Computed values

We ran r2SCAN on yttrium scandium zirconium arsenide (Y2ScZrAs4) in P2/m and found that its mean interband ε2 from 800 to 2500 nm is 5.1.

When manganese carbide (Mn5C2) in C2/c is calculated with r2SCAN, the mean interband ε2 from 800 to 2500 nm is 39.

When Sr3Pt2Sn4 intermetallic in C2/m is calculated with r2SCAN, the mean interband ε2 from 800 to 2500 nm is 28.

When La2Cu4Ge3As in P4mm is calculated with r2SCAN, the mean interband ε2 from 800 to 2500 nm is 35.

When La4CoPdI2 in P2/m is calculated with r2SCAN+rVV10, the mean interband ε2 from 800 to 2500 nm is 16.

When manganese silicide (Mn5Si) in Cmmm is calculated with r2SCAN, the mean interband ε2 from 800 to 2500 nm is 34.

When Zr6GeP2 in P-62m is calculated with r2SCAN, the mean interband ε2 from 800 to 2500 nm is 36.

When manganese indium gallium carbide (Mn4InGaC2) in P-6m2 is calculated with r2SCAN, the mean interband ε2 from 800 to 2500 nm is 31.

We ran r2SCAN+rVV10 on Ba4RhI2Cl in P2/m and found that its mean interband ε2 from 800 to 2500 nm is 3.9.

When Ba2PtBi2 intermetallic in C2/m is calculated with r2SCAN+rVV10, the mean interband ε2 from 800 to 2500 nm is 16.

We ran r2SCAN on Sr3Rh7Sn2 intermetallic in R-3m and found that its mean interband ε2 from 800 to 2500 nm is 51.

When Zr4RhIr intermetallic in I422 is calculated with r2SCAN, the mean interband ε2 from 800 to 2500 nm is 50.